Simulation summary

compound	case	theory	remark	E$_f$ [reference species: H$_2$(g)] [eV]
atomic H adsorbed on Mo(110) precovered with 1.1 PhEt per nm²	1.75 nm² cell, PhEt: ethylbenzene	r2SCAN+rVV10//rev-vdW-DF2	the same calculation in rev-vdW-DF2 missed its lab check on clean surfaces	-0.80